* HfTiB4 (P6/mmm), V substituting for Ti, 1 in 4: LAK (remark: doubtful: it includes the strain energy of another functional's geometry) substitutional energy 1.17 eV
* SnTiSe4 (P-3m1), biaxially strained by +1% in the (0001) plane: PBE+D3(BJ) cell parameter a 3.717 Å, lattice constant c 11.76 Å
* SnGe3 (P3m1): LDA cell parameter a 4.097 Å, lattice constant c 13.70 Å
* NiTiSi2 (Pmmm): LDA mean density of states in a window of roughly ±0.4 eV centred on E_F 0.507 states/eV per atom
* ordered In0.5Ga0.5S0.5Se0.5 (R3m), sheet, 2 ML: PBE+D3(BJ) (remark: doubtful) valence band maximum below the vacuum level 5.29 eV
* ordered Hf0.5Zr0.5O2 (100) (P2_1), film 15.1 angstroms in thickness: HSE06@PBE CBM depth below vacuum 2.97 eV
* ilmenite CdSnO3 (R-3), (11-20) surface, 5.5 Å film: PBE0 computed minimum vertical band gap 3.561 eV [expt.: bulk CdSnO3 (ilmenite, R-3): band gap 3.07 eV]
* marcasite iron ditelluride (010), film 15.4 angstroms in thickness: PBE work function φ 4.54 eV